La2AuZnSi2 [P-6m2], (11-20) surface, 6.4 Å film | r2SCAN+SOC | electron work function: 3.71 eV
Ag3Cu4 [R-3m], (11-20) surface, 4.1 Å film | MACE-MPA-0 (machine-learned potential) | γ_surf: 1.04 J m-2
CaCd2 [P63/mmc], W substituting for Ca, 1 in 12 | r2SCAN+SOC (remark: doubtful: it includes the strain energy of another functional's geometry) | substitution energy E_sub: 5.29 eV
ThPt2B2C [I4/mmm], (100) surface, 5.7 Å film | r²SCAN | γ_surf: 2.13 J m-2
H2S2Zr [No. 12] | BEEF-vdW | atomic volume: 21.0 Å³/atom
Pd6SbV [No. 123], neutral missing palladium atom (next to 8 Pd and 4 Sb), 32-site supercell, all Δμ = 0 relative to the elemental phases | r2SCAN+D3(BJ)-ATM (remark: doubtful: it includes the strain energy of another functional's geometry) | E_f: 0.98 eV
ilmenite-type zinc metagermanate, selenium at the germanium position, sublattice concentration 1/8 | HSE | computed largest energy gap near the Fermi level: 3.065 eV | computed energy separation between the highest filled and lowest empty states: 3.065 eV
C3Nb2TaTi (11-20) [No. 160], 4.7 Å slab | r²SCAN | N(E) within ~0.2 eV of E_F: 0.596 states/eV per atom
In2TeSe [R-3m] | r²SCAN | cell parameter a: 4.293 angstrom | lattice constant c: 20.82 angstrom | ρ: 6.538 g/cm3 | nearest-neighbor distance averaged over all atoms: 2.996 angstrom | closest atom–atom distance: 2.964 angstrom
AlC2MoNb2 [No. 156], neutral missing aluminum atom (next to 6 Al and 6 Nb), 48-site supercell, all Δμ = 0 relative to the elemental phases | HSE (remark: doubtful: it includes the strain energy of another functional's geometry) | E_f: 2.85 eV
Ag2InMg2 (100) [No. 127], 7.5 Å slab | HSE | electron work function: 3.80 eV
copper monoiodide, 2D sheet | DFT-LDA | ionisation energy: 5.00 eV